Calculated properties

| compound | space group | functional | remark | longitudinal sound speed in the polycrystalline material [km s⁻¹] | aggregate shear-wave velocity V$_S$ [km s⁻¹] | Debye temperature Θ$_D$ from the average sound velocity [K] | experiment |
|---|---|---|---|---|---|---|---|
| Al5In3P3As2Sb3 | Pm | PET-OMAD-S (machine-learned potential) | - | 4.691 | 2.532 | 284.6 | - |
| ordered In$_{0.75}$Ga$_{0.25}$P$_{0.25}$As$_{0.5}$Sb$_{0.25}$ | Pm | MACE-MPA-0 (machine-learned potential) | - | 4.009 | 2.089 | 226.8 | - |
| rock-salt calcium selenide | - | PET-MAD-S 1.6 (machine-learned potential) | - | 5.094 | 3.045 | 337.6 | - |
| aluminum | - | PET-OMat-S (machine-learned potential) | - | 6.408 | 3.140 | 413.1 | longitudinal speed of sound = 6.4 km/s (isotropic material), transverse speed of sound = 3.04 km/s (approximate), Debye temperature = 428 K (fcc) |
| zinc-blende cadmium sulphide | F$\bar{4}$3m | DFT-PBEsol | - | 4.188 | 1.904 | 219.0 | CdS (P63mc): longitudinal speed of sound = 4.5 km/s (single crystal, 300 K, piezoelectrically active mode), transverse speed of sound = 1.76 km/s, Debye temperature = 219 K |
| Al2AsP | P21/m | PET-OMAD-S (machine-learned potential) | - | 6.120 | 3.353 | 395.1 | - |
| GaAl5Sb5As | Pmm2 | PET-MAD-S 1.6 (machine-learned potential) | - | 4.593 | 2.588 | 281.4 | - |
| ordered Ga$_{0.8}$Al$_{0.2}$As | I$\bar{4}$ | DFT-PBEsol | - | 5.068 | 2.896 | 336.9 | - |
| indium phosphide | - | DFT-PBE | - | 4.742 | 2.633 | 293.7 | longitudinal speed of sound = 5.16 km/s, transverse speed of sound = 3.103 km/s (zincblende, 300 K, one of two shear modes), Debye temperature = 321 K (zincblende, 0 K) |
| metacinnabar (mercury sulfide) | - | AM05 | doubtful | 3.219 | 1.372 | 155.3 | HgS (cinnabar, P3121): longitudinal speed of sound = 2.4 km/s, transverse speed of sound = 1.27 km/s; HgS (phase not stated): Debye temperature = 152 K (calorimetric, extrapolated to 0 K) |
| Zn3CdS3Se | Amm2 | DFT-r2SCAN | - | 4.766 | 2.431 | 290.6 | - |
| B3 aluminum phosphide | - | PET-OMat-S (machine-learned potential) | - | 7.942 | 4.541 | 545.4 | Debye temperature = 687 K (300 K) |